According to DFT (r2SCAN), interstitial F in NbAl3 (space group I4/mmm) (most stable site, F next to 2 Al and 1 Nb) has a vibrational energy ħω of F in the fixed host (lowest of three modes) of 23 meV, a vibrational energy ħω of F in the fixed host (middle of three modes) of 53 meV and a vibrational energy ħω of F in the fixed host (highest of three modes) of 61 meV.
According to DFT (r2SCAN), F trapped at a vacancy in W (space group Pm-3n) (the lowest of the inequivalent W sites, F next to 3 W) has a vibrational energy ħω of F in the fixed host (lowest of three modes) of 33 meV, a vibrational energy ħω of F in the fixed host (middle of three modes) of 43 meV and a vibrational energy ħω of F in the fixed host (highest of three modes) of 47 meV.
At the DFT (r2SCAN) level, F trapped at a vacancy of Ti in TiAl3 (space group I4/mmm) (F next to 3 Al) shows a vibrational energy ħω of F in the fixed host (lowest of three modes) of 9 meV, a vibrational energy ħω of F in the fixed host (middle of three modes) of 38 meV and a vibrational energy ħω of F in the fixed host (highest of three modes) of 39 meV.